DFT results

ωB97M-V//PBE0-D3(BJ) run on gas-phase reaction InH2(NEtMe) → InH2 + NEtMe (remark: not checked against measurements) finished: bond dissociation enthalpy at 298 K = 264.7 kJ/mol, Gibbs energy of reaction at 298 K and 1 bar = 212 kJ/mol, Gibbs energy of reaction at 500 K and 1 bar = 176 kJ/mol, Gibbs energy of reaction at 700 K and 1 bar = 142 kJ/mol
r2SCAN-D4//PBE0-D3(BJ) run on gas-phase reaction Hf(SiH3)Cl3 → HfCl3 + SiH3 (remark: not checked against measurements) finished: bond dissociation enthalpy at 298 K = 240.5 kJ/mol